Computed values

WCuAl4 (Cmme) was studied in r²SCAN+SOC, where its electronic density of states near the Fermi level (within about 0.4 eV) equals 0.465 states/eV per atom.

Within GGA-PBE, MgZnSe2 (R3m) (+1.5% uniaxial strain along [0001]) is found to have an E_strained − E_unstrained of 1.309 meV per atom and an applied uniaxial stress (σ > 0 for tension) of 1.121 GPa.

Within SCAN, HgZnMgTe3 (Imm2) ((001) in-plane biaxial strain of +2%, no out-of-plane cell relaxation) is found to have a mh* (harmonic average over directions) of 0.186 m_e.

HgInB2C2 (P-3m1) was studied in rVV10, where its lattice parameter along the a axis equals 2.832 angstrom, its unit-cell parameter c equals 11.48 angstrom, its density ρ equals 7.520 g/cc and its nearest-neighbor distance averaged over all atoms equals 2.034 angstrom.